Computed values

Ga5Al3Se5S3 (space group P3m1, no. 156), at p = 6 GPa | rev-vdW-DF2 | computed smallest direct gap: 1.452 eV
C6H4BrNO2 (space group P-1), at 1.5 GPa | HSE06+D3 | computed band gap: 4.15 eV
Mo6RhPd (space group Pm-3, no. 200) | OFR2 | density of states within about 0.2 eV of the Fermi level: 1.183 states/eV per atom
K2BaMnV2O8 (space group P-3m1, no. 164), (11-20) in-plane biaxial strain of +2% | AM05+U | computed band gap: 3.11 eV